Computed values

Ni32SiN16 (I4/mmm, No. 139), nonmagnetic calculation by r2SCAN -> atomic volume 9 Å^3/atom
Ta6Zn7 (R-3m) by r2SCAN -> density ρ 12.92 g/cm3, energy above the convex hull of competing phases -11 meV/atom, atomisation energy per atom 4.62 eV/atom, D(E_F) 0.33 per eV per atom
(2 3 0)-oriented MnZr15O32 surface (P1, No. 1) by r2SCAN -> γ_surf 1.2 J m-2
K2Cu4S3 (C2/m), (100) surface by r2SCAN -> γ_surf 0.2 J m-2
La8Ge5Se (I-4, No. 82) by r2SCAN (remark: 41% if the elements aren't told apart) -> relative area of the most exposed facet family in the Wulff construction 19 %
Ti3Pt (Pm-3n) by r2SCAN+rVV10 -> enthalpy of formation -0.7 eV/atom
Y6MoO12 (R-3, No. 148) by HSE06 -> calculated electronic band gap 3.6 eV
TaS3 (C2/m), (401) surface by r2SCAN (remark: perhaps lowered by a distortion) -> γ_surf 0.1 J m-2
Tl2Ru2O7 (Fd-3m) by r2SCAN -> enthalpy of formation -1.0 eV/atom
(1 0 1)-oriented Sc3CoGe2 surface (Pnma, No. 62) by r2SCAN -> γ_surf 1.2 J m-2
Mn3Al9Si (P63/mmc, No. 194) by r2SCAN -> enthalpy of formation -0.2 eV/atom
GdPd3 (Pm-3m, No. 221) by r2SCAN -> density ρ 11.34 g/cm3, energy above the convex hull of competing phases -156 meV/atom, atomisation energy per atom 4.93 eV/atom, D(E_F) 0.26 per eV per atom
LaAu2 (Imma, No. 74) by PBEsol -> calculated electronic band gap 0.0 eV
Sr6YGa(BO3)6 (R-3, No. 148) by r2SCAN -> modulus of elasticity in shear 48 GPa, Young's modulus 123 GPa
(1 1 0)-oriented Pt2CdSb surface (Fm-3m, No. 225) by r2SCAN+rVV10 -> E_vac − E_F 4.6 eV
W3MoSe8 (P-6m2, No. 187) by r2SCAN+D4 -> atomic volume 21 Å^3/atom